Simulation summary

MgCo2Ni2B4 [P-4m2] by PBE -> ρ 5.97 g/cc, energy relative to competing phases 102 meV/atom, cohesive energy of the solid 5.38 eV/atom, DOS at E_F 0.38 per eV per atom
Ni3CoO4 [Pm-3m] by r2SCAN -> ρ 6.79 g/cc, energy relative to competing phases 42 meV/atom, cohesive energy of the solid 4.89 eV/atom
thallium(III) fluoride [Pnma] by r2SCAN -> ρ 8.66 g/cc, energy relative to competing phases -223 meV/atom, cohesive energy of the solid 3.19 eV/atom; vs measured: density 8.65 g/cm³ (orthorhombic)
NaAuO2 [C2/m] by r2SCAN -> ρ 7.84 g/cc, energy relative to competing phases 9 meV/atom, cohesive energy of the solid 3.44 eV/atom
Li6Zr2O7 [C2/c] by r2SCAN -> ρ 3.57 g/cc, energy relative to competing phases -14 meV/atom, cohesive energy of the solid 5.49 eV/atom
KNiBr3 [Pnma] by r²SCAN+rVV10 -> ρ 4.40 g/cc, energy relative to competing phases 53 meV/atom, cohesive energy of the solid 3.21 eV/atom
CsAg3S2 [C2/m] by PBE -> ρ 5.73 g/cc, energy relative to competing phases 81 meV/atom, cohesive energy of the solid 2.80 eV/atom
Cs2TlBF6 [Fm-3m] by r2SCAN -> ρ 5.90 g/cc, energy relative to competing phases 336 meV/atom, cohesive energy of the solid 4.06 eV/atom